Computed values

According to r2SCAN+rVV10, CdSnGe₂O₆ in R3 has a lowest Γ-point phonon frequency excluding acoustic modes (imaginary reported as negative) of 86.55 cm⁻¹.